Calculated properties

## Co5Fe11 (No. 123)
r2SCAN, with independent particles results
Im(ñ) of the film at 193 nm: 1.58
n (film, λ = 193 nm): 0.87
film thickness required to reach an optical density of 3 at 193 nm: 72 nm

## NiBa2TeO6 (No. 166)
r2SCAN with the gap of HSE06, with independent particles results
Im(ñ) of the film at 193 nm: 0.39
n (film, λ = 193 nm): 2.17
film thickness required to reach an optical density of 3 at 193 nm: 268 nm

## In4RhPr (No. 51)
r2SCAN+rVV10, with independent particles results
Im(ñ) of the film at 193 nm: 2.16
n (film, λ = 193 nm): 1.01

## V2SrO5 (No. 59)
r2SCAN+U with the gap of HSE06, with independent particles results
Im(ñ) of the film at 193 nm: 0.50
n (film, λ = 193 nm): 2.70

## Y3CBi (No. 221)
r2SCAN+rVV10, with independent particles results
Im(ñ) of the film at 193 nm: 1.94
n (film, λ = 193 nm): 1.13

## OsLa2LiO6 (No. 14)
r2SCAN with the gap of HSE06, with independent particles results
Im(ñ) of the film at 193 nm: 0.26
n (film, λ = 193 nm): 2.17

## Ga16Rh7Ti6 (No. 225)
r2SCAN, with independent particles results
Im(ñ) of the film at 193 nm: 2.27
n (film, λ = 193 nm): 1.96

## In5NiPu (No. 123)
r2SCAN, with independent particles results
Im(ñ) of the film at 193 nm: 2.17
n (film, λ = 193 nm): 0.96
film thickness required to reach an optical density of 3 at 193 nm: 52 nm

## Mo2GdBaN5 (No. 123)
r2SCAN, with independent particles results
Im(ñ) of the film at 193 nm: 1.23
n (film, λ = 193 nm): 1.89
film thickness required to reach an optical density of 3 at 193 nm: 87 nm

## D019 SnFe3
r2SCAN, with independent particles results
Im(ñ) of the film at 193 nm: 2.12
n (film, λ = 193 nm): 2.08
film thickness required to reach an optical density of 3 at 193 nm: 50 nm

## Bi3InTe4 (Pm)
r2SCAN+rVV10, with independent particles results
Im(ñ) of the film at 193 nm: 1.43
n (film, λ = 193 nm): 1.32

## γ-Ga (Cmcm)
r2SCAN, with independent particles results
Im(ñ) of the film at 193 nm: 2.22
n (film, λ = 193 nm): 0.24

## Gd3AsS2 (P-3m1)
r2SCAN+rVV10, with independent particles results
Im(ñ) of the film at 193 nm: 1.63
n (film, λ = 193 nm): 2.19

## VAcO4 (No. 141)
r2SCAN+rVV10 with the gap of HSE06, with independent particles results
Im(ñ) of the film at 193 nm: 0.68
n (film, λ = 193 nm): 2.20

## GaCo4Fe (No. 12)
r2SCAN, with independent particles results
Im(ñ) of the film at 193 nm: 1.70
n (film, λ = 193 nm): 1.85

## AlMoFe2 (No. 225)
r2SCAN, with independent particles results
Im(ñ) of the film at 193 nm: 1.86
n (film, λ = 193 nm): 1.52
film thickness required to reach an optical density of 3 at 193 nm: 59 nm